First-principles data

- amorphous indium-gallium oxide (2:1 In:Ga), In atom (bonded to 6 O; 3.81 Å from the defect) at an O vacancy (charge 0; the missing O was bonded to 2 In and 1 Ga; nearest metals Ga at 1.6 Å, In at 1.9 Å, In at 2.6 Å, Ga at 3.1 Å and In at 3.6 Å): r2SCAN (remark: such values missed their lab check, which had only other elements; a learned potential made the glass; the sign means little, as η is near 1) quadrupole coupling constant C_Q of ¹¹⁵In 243 MHz, electric field gradient asymmetry parameter 0.90
- clean (10-10) face of InN, reaction H2O(g) → OH* + H* (dissociative adsorption; OH goes to the In atom and H to the N atom) at two top atoms that face each other across a trough (bare In and bare N), slab model with a 1.61 nm² lateral cell: r2SCAN+rVV10 (remark: this method missed its lab check on barriers; no saddle was found; the barrier from the intact adsorbed state is unknown) ΔE‡ (from the start of the path) 0.00 eV
- bare, unpassivated (100) TiN, Cl atom (bonded to In, and to Ti of the surface; one of 3 alike) of intact adsorbed InCl3, θ = 0.86 nm⁻²: PBEsol ΔSCF on r2SCAN+rVV10 geometries (remark: not checked against measurements; partly dissociated, with a bond stretched by over 18%) BE(Cl 2p3/2) + Φ(adsorbate-free surface) − BE(Cl 2p3/2, Cl bonded to In in InCl3 gas) -4.62 eV
- Al7BN8 (space group Cm), Be on Al's site, an ordered alloy, on the 4b site with 4 N neighbours at a mean 1.90 Å: G₀W₀@r2SCAN + r2SCAN relaxation energies (remark: the host's gap may be too narrow; not converged with the cell's size; not checked against measurements) (2+/+) defect level above the top of the valence band 0.77 eV
- Y2O3 (amorphous), reaction Y-O + NH3 → Y-NH2 + H-O of one molecule with one Y-O bond, activated complex at one 2.19 Å bond selected for a low-lying TS, attacked Y centre with 6 O ligands, departing O linked to 3 Y at 113° and 124° to that bond: r2SCAN+rVV10 (remark: a learned potential made the glass; other bonds change too; the attacked bond doesn't fully break) imaginary-mode wavenumber with the rest of the host held rigid 422 cm^-1, distance between the attacked Y and the leaving O 2.34 Å, distance between the attacked Y and the N of the molecule 2.70 Å, N–H distance (N from the molecule, H the transferred atom) 1.37 Å, distance between the leaving-group oxygen and the transferring hydrogen 1.14 Å
- single Pb atom on suspended 1H-MoS2 monolayer with three S-column vacancies surrounding a single ring, as-landed position, N_sheet = 75 with PBC: HSE06+rVV10 on r2SCAN+rVV10 geometries energy of the highest occupied state referenced to the atom-side vacuum level -6.02 eV, LUMO level, with the atom-side vacuum level as zero -4.66 eV
- bare α-quartz SiO2(0001) surface, dangling bonds closed by siloxane bridges, band of the rock of CH3 bonded to Si (mixed with the antisymmetric Si-C stretch of CH3 bonded to Si; the 3rd highest in wavenumber of 3 such; 2 modes per cell) at the reacting site after the step SiMe3(NMe2) → SiMe3* + NMe2*, computational cell 1.4 nm² in area: PBEsol (remark: not checked against measurements; the product may have lower forms) IR intensity per cell with the field normal to the surface 0.0 km/mol
- reaction AlH3(N(CH3)3)* → AlH2(N(CH3)3)* + H* on Ru(0001) precovered with 3.1 Me-amd per nm², 1.59 nm² cell, Me-amd: N,N'-dimethylacetamidinate: harmonic transition-state theory on RPBE//rev-vdW-DF2 (remark: may be too fast, as any rise to the separated fragments isn't counted; the reactant is unbound in this method, so this means little) log10 of the rate constant of the forward reaction in s⁻¹ at 200 °C 12.0, log10 of the rate constant of the forward reaction in s⁻¹ at 300 °C 12.3, log10 of the rate constant of the forward reaction in s⁻¹ at 400 °C 12.5
- surface reaction Ir(hfac)(CO)2* -> Ir(hfac)(CO)* + CO* over the (211) facet of Ir precovered with 4.4 Al per nm², 1.82 nm² cell, hfac: hexafluoroacetylacetonate: harmonic transition-state theory on rev-vdW-DF2 (remark: this method missed its lab check on clean surfaces' barriers; it may split as it lands; may be too fast, as any rise to the separated fragments isn't counted) log10 of the rate constant of the forward reaction in s⁻¹ at 200 °C 9.8, log10 of the rate constant of the forward reaction in s⁻¹ at 300 °C 10.4, log10 of the rate constant of the forward reaction in s⁻¹ at 400 °C 10.8
- amorphous ZrSiO4, reaction Si-O + NH3 → Si-NH2 + H-O of one molecule with one Si-O bond, lowest found in a search over such bonds: r2SCAN+rVV10 (remark: this method missed its lab check on reaction energies; a learned potential made the glass; the search is unsure in glasses with a metal) reaction energy ΔE referenced to the isolated molecule and the bare glass, negative if favorable -1.07 eV
- amorphous In-Zn oxide (In:Zn = 1:3), O atom (bonded to 1 In and 2 Zn; 3.47 Å from the defect) at an O vacancy holding one H (charge -1; as H on metal; the missing O was bonded to 1 In and 3 Zn; nearest metals Zn at 1.5 Å, Zn at 1.9 Å, In at 2.2 Å, Zn at 2.7 Å and Zn at 2.9 Å): r2SCAN (remark: such values missed their lab check; a learned potential made the glass; it may ionize in a larger cell; metals trap two of the electrons, and in HSE06 such forms are almost never as stable as charge +1) ¹⁷O quadrupole coupling constant (C_Q) 4.36 MHz, electric field gradient asymmetry parameter 0.61
- amorphous indium-gallium oxide (1:5 In:Ga), O atom (bonded to 1 In and 2 Ga; 3.04 Å from the defect) (the higher in coupling of 2 such) at an O vacancy holding one H (charge -1; as H on metal; the missing O was bonded to 1 In and 2 Ga; nearest metals Ga at 1.4 Å, Ga at 1.6 Å, In at 2.4 Å, Ga at 2.8 Å and Ga at 3.4 Å): LAK on r2SCAN geometries (remark: such values missed their lab check; a learned potential made the glass; metals trap two of the electrons, and in HSE06 such forms are almost never as stable as charge +1) ¹⁷O quadrupole coupling constant (C_Q) 5.65 MHz
- baddeleyite (zirconia), O vacancy neighboring a Si-for-Zr substitution, defect charge -1, O site with CN = 3, C1 point symmetry: RPBE at r2SCAN's lattice mean separation of the defect's silicon atom from 2 neighbouring oxygen atoms 1.726 Å
- gas-phase dissociative ionization e⁻ + MgCpPh → MgCp⁺ + Ph + 2 e⁻: PBE0-D3(BJ)//ωB97X-D3(BJ) (remark: not checked against measurements) thermochemical onset at 0 K 9.61 eV
- cubic zinc sulfide, Gd-for-Zn substitution: r2SCAN with HSE06 band edges (remark: this method missed its lab check) max. stable charge state q 1 e, minimum stable charge q_min 0.00 e
- gaseous SiCl2(OMe2), name: dichloro(dimethyl ether)silicon: binary-encounter-Bethe (BEB) theory on Hartree-Fock orbitals with an ωB97M-V threshold (remark: this method missed its lab check) peak electron-impact TICS 16.4 Å²
- gaseous SnH2Cl2, name: dichlorodihydridotin: binary-encounter-Bethe (BEB) theory on G0W0 levels//ωB97X-D3(BJ) (remark: this method missed its lab check) peak electron-impact TICS 11.5 Å²
- a bilayer of GaSe-type GaInSe2 (Se-In-Ga-Se from the bottom) on GaSe-type GaInSe2 (Se-Ga-In-Se from the bottom) sliding from AbbA BccB to AbbA CaaC stacking, sites lettered from the bottom, anions in capitals: LDA (remark: not checked against measurements; the LDA lacks long-range dispersion) interlayer cohesive energy 9.72 meV/Å^2
- cristobalite-like germanium diselenide (space group I-42d), Cd-for-Ge substitution: r2SCAN+rVV10 with HSE06 band edges (remark: a further charge may be stable) max. stable charge state q 0.00 e, minimum stable charge q_min -2 e
- BaTiO3 (perovskite, 8 f.u. cell, 1 Pb in place of Ba), space group R3m, zero stress, pseudocubic axes with a ≤ b ≤ c: PBEsol (remark: not checked against measurements; includes local shifts around the defects) mean polar displacement Δ_Ti along a 0.105 Å, mean Ti polar displacement ⟨u_b⟩ 0.105 Å, average polar shift of Ti in the c direction 0.105 Å
- a-In–Ga–Zn–O with cation ratio In:Ga:Zn = 3:2:1, metal with a share of the trapped electrons at interstitial H (charge -1; with two electrons trapped on metals): HSE06 ΔSCF on r2SCAN geometries (remark: not checked against measurements; a learned potential made the glass; without the cell's charged background, about 0.2 eV higher per unit of positive charge; most sites may ionize in a larger cell; some sites aren't minima in HSE06; some sites include a lasting rearrangement of the glass; most sites are probably less stable than at charge +1) site-averaged Ga 2p CLS (5 Ga sites, site BE minus mean Ga BE in the defect-free film) -0.87 eV, Ga 2p XPS binding-energy shift from the element's average in the defect-free film (lowest of 5 sites occupied by Ga) -1.56 eV, Ga 2p chemical shift with respect to the average Ga 2p binding energy in the defect-free film, highest of 5 sites where that atom is gallium -0.44 eV
- germanium (100)-(2×1) with a single hydrogen on each dimer atom, after 4.7 H per nm² are replaced by bromine, removal of one surface atom as GeBr2(g), periodic surface cell, 1.28 nm² in area: HSE06//r2SCAN+rVV10 (remark: not checked against measurements; an upper bound) ΔE_removal at the most favorable site found, with any ligands drawn from the surface 3.43 eV
- amorphous gallium-zinc oxide (5:1 Ga:Zn), Ga atom (neighbours O at 1.91, 1.95, 1.97, 1.97, 1.99 and 2.32 Å; nearest metal Ga at 2.80 Å; 2.36 Å from the defect) at interstitial H (charge +1; as a hydroxyl; nearest metals Ga at 2.3 Å, Ga at 2.4 Å, Ga at 2.7 Å, Ga at 2.9 Å and Ga at 3.1 Å): r2SCAN (remark: such values missed their lab check; a learned potential made the glass) C_Q (e²qQ/h) of ⁷¹Ga 11.0 MHz, electric field gradient asymmetry parameter 0.04
- reaction Ru(chd)(CO)3* → Ru(cyclo[CH2CHCHCHCHCH])(CO)3* + H* on Al-terminated RuAl(100) precovered with 22.3 Ru per nm², 1.61 nm² cell, chd: 1,3-cyclohexadiene: optB88-vdW//rev-vdW-DF2 (remark: the same calculation in rev-vdW-DF2 missed its lab check on clean surfaces' barriers; the program warned about an electronic state; the layer rearranges into a higher form than its reference, and a lower one may exist; the search may have missed a lower arrangement of the layer; it binds differently on the clean surface; further bonds break past the saddle) change in transition-state energy from the clean surface, with both energies relative to the gas -4.08 eV
- bare a-Al2O3, one impact of a neutral 35 eV Ar atom, incidence angle 0° from the normal, aiming point displaced 0.1 Å from the centre of the widest gap between the outermost atoms, closest approach of the incident line 0.60 Å to O 1.6 Å down and 1.78 Å to Al 1.7 Å down from the top, substrate temperature 0 K, depths taken below the uppermost host atom, with negative values above it: r2SCAN molecular dynamics (remark: one trajectory, not a mean; a learned potential made the glass) net potential-energy increase ΔE_p after 32.8 fs 14.67 eV, net potential-energy increase ΔE_p after 45.5 fs 19.12 eV, net potential-energy increase ΔE_p after 101.2 fs 21.43 eV, net potential-energy increase ΔE_p after 148.7 fs 18.12 eV, net potential-energy increase ΔE_p after 202.8 fs 14.65 eV, net potential-energy increase ΔE_p after 237.3 fs 14.62 eV
- (CH3)2NNH2* → N(CH3)2* + NH2* on the Mo(110) surface with 2.3 (Cp) nm⁻² preadsorbed, slab area 1.75 × 10⁻¹⁴ cm² per cell: r2SCAN+rVV10//rev-vdW-DF2 (remark: the same calculation in rev-vdW-DF2 missed its lab check on clean surfaces' barriers; any barrier to entering the layer is left out) apparent activation energy relative to the gas-phase reactant -0.95 eV
- a 4-layer stack of WSi2N4 in AbBcBbA BcCaCcB CaAbAaC BcCaCcB stacking, sites lettered from the bottom, anions in capitals: HSE06 on r2SCAN+rVV10 geometries (remark: not checked against measurements) mean on-site electrostatic potential of layer 2 with respect to that of layer 1 (layers labeled from the bottom) 130.9 mV, mean on-site electrostatic potential of layer 3 with respect to that of layer 2 (layers labeled from the bottom) 126.7 mV, mean on-site electrostatic potential of layer 4 with respect to that of layer 3 (layers labeled from the bottom) -127.7 mV
- heavily doped GaP (F-43m) with 1.56% substitution of Ga by C ([C] = 3.9×10²⁰ cm⁻³), neutral dopants arranged periodically, fixed undoped r2SCAN cell, without spin-orbit interaction: TASK on r2SCAN geometries (remark: not checked against measurements) energy change from undoped to doped crystal for the lowest majority-spin sublevel of the conduction band minimum -0.086 eV, spectral weight of the lowest sublevel of the split conduction band edge (majority spin) 49 %, energy shift upon doping of the second-lowest majority-spin level of the split conduction band minimum 0.049 eV, spectral weight of level 2 (second-lowest in energy) of the split conduction band edge, majority spin 37 %
- HfAl2O5 (amorphous), one Ne atom, most stable location in one simulation box, center-to-nearest-atom distance in undisturbed glass: 2.43 Å, shortest contact: Ne···O 2.54 Å: PBE0-D3(BJ) on r2SCAN+rVV10 geometries (remark: not checked against measurements; a learned potential made the glass) binding energy of the dissolved species in the host (free gas as zero, negative if bound) 0.33 eV
- fluorinated bixbyite In2O3(111) with 3.4 F/nm², ligand transfer F* + HCl → Cl* + HF, which hands Cl to a top In atom (originally bonded to 3 O and 3 F), periodic surface cell, 1.78 nm² in area: r2SCAN+rVV10 (remark: this method missed its lab check on barriers; a barrierless path may exist; the reagent may bind far more strongly at the surface's O) energy barrier from the adsorbed state 0.31 eV, overall activation energy with desorption included, taken as the largest climb from any state to a later one 1.10 eV
- the reaction Co(Me-amd)2* + H* → Co(Me-amd)* + HMe-amd* on Co(0001), HMe-amd: N,N'-dimethylacetamidine, Me-amd: N,N'-dimethylacetamidinate: RPBE//rev-vdW-DF2 (remark: this method puts whole depositions too far uphill) ΔE_rxn (species adsorbed separately) -0.04 eV
- polar orthorhombic (Pca21) HfO2 with Ti on 6.25% of the cation sites, clamped to the polar phase's (001) plane at +1% biaxial strain, in its own lowest orientation, one quasi-random Hf30Ti2O64 cell: HSE06 on r2SCAN+rVV10 geometries (remark: not checked against measurements) theoretical E_g (counting any defect levels) 4.69 eV